| Crystal | Case | Functional | Remark | Core-level Ga 2p3/2 binding-energy shift (relative to the substrate's own line) [eV] |
|---|---|---|---|---|
| non-crystalline InGaZnO4 carrying 6.9 OH per nm² of surface | surface Ga atom (bonded to 3 O, and to F of the adsorbate; 1.5 Å below the adsorbate-free surface's top heavy atom) beside reacted NF3 (split into FNO (with O from the slab, with no bond to the surface), F (on Ga and Zn) and F (on Ga)), coverage = 0.86/nm2 | PBEsol ΔSCF on r2SCAN+rVV10 geometries | its lab check passed, but had no case like this; one small patch, and a learned potential made the glass; the surface is metastable, as it has a lower form; other products may be lower | 0.74 |